Calculated properties

HfO$_2$($\bar{1}$11) (monoclinic, hydroxylated, 2.3 terminal OH nm⁻² + 2.3 bridging OH nm⁻²), C atom (in C8H13HfO; bonded to 3 H and C) of the adsorbed product of the step O-H* + Hf(MeCp)2Me(OMe) → O-Hf(MeCp)Me(OMe)* + MeCpH, coverage 0.76 per nm² by HSE06 ΔSCF on r²SCAN+rVV10 geometries (remark: not checked against measurements; the product may have lower forms) -> core-level C 1s binding-energy shift (relative to C bonded to 3 H and C in gaseous Hf(MeCp)2Me(OMe)) -0.30 eV
(101) facet of SiO$_2$ in the α-cristobalite phase capped with 4.9 OCH$_3$ per nm², C atom (in CH3; bonded to 3 H, and to C of the surface) of reacted InMe3 (split into C2H6In (on O) and C2H6 (with CH3 from the slab, with no bond to the surface)), coverage 0.61 per nm² by r²SCAN ΔSCF on r²SCAN+rVV10 geometries (remark: not checked against measurements; other products may be lower) -> C 1s binding energy shift with respect to C bound to 3 H and one In in gaseous trimethylindium 0.34 eV, initial-state contribution to the C 1s core-level binding-energy shift relative to C bonded to 3 H and In in gaseous InMe3 0.29 eV, final-state (screening) part of the C 1s shift relative to C bonded to 3 H and In in gaseous InMe3 0.05 eV
hydroxylated α-Al$_2$O$_3$(0001) slab carrying 15.3 bridging OH groups per square nanometer of surface, C atom (in a molecule with no bond to the surface; bonded to 3 H and C; one of 2 alike) of intact adsorbed tricarbonyl(2,3-dimethylbutadiene)ruthenium, coverage 0.73 per nm² by HSE06 ΔSCF on r²SCAN+rVV10 geometries (remark: not checked against measurements) -> core-level C 1s binding-energy shift (relative to C bonded to 3 H and C in gaseous Ru(dmbd)(CO)3) -1.64 eV